Crystal & Symmetry & Method & Result \\
\hline
hexagonal CeZnSn & No. 194 & r2SCAN & elastic stiffness C11 135 GPa; elastic stiffness C12 35.5 GPa; elastic stiffness C13 38.8 GPa; elastic stiffness C33 78.8 GPa; elastic stiffness C44 54.2 GPa \\
K2NiAs2 & Cmcm & r2SCAN+rVV10 & elastic stiffness C44 22.2 GPa; elastic stiffness C55 13.9 GPa; elastic stiffness C66 18.0 GPa \\
Mg4AuGa & P4/mmm & r2SCAN & elastic stiffness C11 82.8 GPa; elastic stiffness C12 36.5 GPa; elastic stiffness C13 37.9 GPa; elastic stiffness C33 79.0 GPa; elastic stiffness C44 14.7 GPa; elastic stiffness C66 21.1 GPa \\
monoclinic Ba$_2$SiSe$_4$ & No. 11 & r2SCAN+rVV10 & elastic stiffness C11 54.4 GPa; elastic stiffness C12 13.8 GPa; elastic stiffness C13 25.5 GPa; elastic stiffness C22 65.9 GPa; elastic stiffness C23 18.3 GPa; elastic stiffness C33 59.0 GPa \\
ludwigite-type Ni$_5$SnO$_4$(BO$_3$)$_2$ & No. 62 & r2SCAN+U & elastic stiffness C44 50.8 GPa; elastic stiffness C55 115 GPa; elastic stiffness C66 67.0 GPa \\
tetragonal Sc$_2$Mg$_2$Ag & No. 139 & r2SCAN & elastic stiffness C11 87.1 GPa; elastic stiffness C12 41.0 GPa; elastic stiffness C13 48.4 GPa; elastic stiffness C33 66.1 GPa; elastic stiffness C44 53.9 GPa; elastic stiffness C66 43.8 GPa \\
orthorhombic TiV$_2$Ga$_3$ & No. 65 & r2SCAN & elastic stiffness C44 120 GPa; elastic stiffness C55 112 GPa; elastic stiffness C66 92.4 GPa \\
monoclinic Ba$_4$IrAg & No. 15 & r2SCAN & elastic stiffness C11 31.2 GPa; elastic stiffness C12 8.8 GPa; elastic stiffness C13 17.1 GPa; elastic stiffness C22 24.0 GPa; elastic stiffness C23 2.3 GPa; elastic stiffness C33 27.8 GPa \\
TiCoPt2 & P4/mmm & r2SCAN & elastic stiffness C11 343 GPa; elastic stiffness C12 182 GPa; elastic stiffness C13 157 GPa; elastic stiffness C33 376 GPa; elastic stiffness C44 137 GPa; elastic stiffness C66 193 GPa \\
Ca3Mg7Zn4 & C2/m & r2SCAN & elastic stiffness C11 61.4 GPa; elastic stiffness C12 35.9 GPa; elastic stiffness C13 20.5 GPa; elastic stiffness C22 52.0 GPa; elastic stiffness C23 37.0 GPa; elastic stiffness C33 59.0 GPa \\
orthorhombic Ti$_4$Fe$_3$Ni & No. 47 & r2SCAN & elastic stiffness C11 231 GPa; elastic stiffness C12 71.2 GPa; elastic stiffness C13 77.9 GPa; elastic stiffness C22 219 GPa; elastic stiffness C23 89.4 GPa; elastic stiffness C33 234 GPa \\
monoclinic Ba$_3$Sc$_2$Bi$_4$ & No. 12 & r2SCAN+rVV10 & elastic stiffness C46 1.4 GPa \\
C2HgO6Sc & P-1, triclinic & r2SCAN & elastic stiffness C11 194 GPa; elastic stiffness C12 65.8 GPa; elastic stiffness C13 66.3 GPa; elastic stiffness C22 206 GPa; elastic stiffness C23 36.1 GPa; elastic stiffness C33 83.6 GPa \\
monoclinic MgZr$_2$Pd$_2$Zn$_2$ & No. 12 & r2SCAN & elastic stiffness C46 -9.1 GPa \\
Ca2MnVO6 & P21/m & r2SCAN+U & elastic stiffness C11 273 GPa; elastic stiffness C12 111 GPa; elastic stiffness C13 119 GPa; elastic stiffness C22 332 GPa; elastic stiffness C23 99.7 GPa; elastic stiffness C33 248 GPa \\
monoclinic Sc$_3$MnSi$_3$ & No. 12 & r2SCAN & elastic stiffness C46 0.3 GPa \\
Sc4BSeS2 & I-4m2 & r2SCAN & elastic stiffness C11 243 GPa; elastic stiffness C12 35.7 GPa; elastic stiffness C13 37.2 GPa; elastic stiffness C33 177 GPa; elastic stiffness C44 58.2 GPa; elastic stiffness C66 61.4 GPa \\
La4CTe2S & P2/m & r2SCAN+rVV10 & elastic stiffness C11 120 GPa; elastic stiffness C12 38.0 GPa; elastic stiffness C13 56.2 GPa; elastic stiffness C22 122 GPa; elastic stiffness C23 54.9 GPa; elastic stiffness C33 119 GPa \\
monoclinic LaMg$_{11}$Pd & No. 12 & r2SCAN & elastic stiffness C11 79.6 GPa; elastic stiffness C12 27.8 GPa; elastic stiffness C13 24.4 GPa; elastic stiffness C22 78.7 GPa; elastic stiffness C23 33.3 GPa; elastic stiffness C33 80.7 GPa \\
tetragonal Sc$_2$Si & No. 129 & r2SCAN & elastic stiffness C11 133 GPa; elastic stiffness C12 57.4 GPa; elastic stiffness C13 44.0 GPa; elastic stiffness C33 222 GPa; elastic stiffness C44 60.3 GPa; elastic stiffness C66 73.3 GPa \\
orthorhombic Ba$_3$Ga$_2$GeSi & No. 44 & r2SCAN & elastic stiffness C44 22.2 GPa; elastic stiffness C55 14.8 GPa; elastic stiffness C66 35.0 GPa \\
BaPt5Ga2 & Immm & r2SCAN & elastic stiffness C11 183 GPa; elastic stiffness C12 110 GPa; elastic stiffness C13 96.7 GPa; elastic stiffness C22 273 GPa; elastic stiffness C23 103 GPa; elastic stiffness C33 194 GPa \\
rhombohedral Ni$_5$V(PO$_4$)$_6$ & No. 146 & r2SCAN+U & elastic stiffness C11 183 GPa; elastic stiffness C12 72.4 GPa; elastic stiffness C13 72.5 GPa; elastic stiffness C33 192 GPa; elastic stiffness C44 43.0 GPa; elastic stiffness C14 0.5 GPa \\
tetragonal Ni$_3$PtGe$_2$ & No. 99 & r2SCAN & elastic stiffness C11 240 GPa; elastic stiffness C12 164 GPa; elastic stiffness C13 150 GPa; elastic stiffness C33 334 GPa; elastic stiffness C44 12.2 GPa; elastic stiffness C66 72.4 GPa \\